First-principles data

V substituting for Si (site 1 of 2) in B3Si [Imma] (1 in 8) was studied in HSE, where its substitution energy equals 2.04 eV.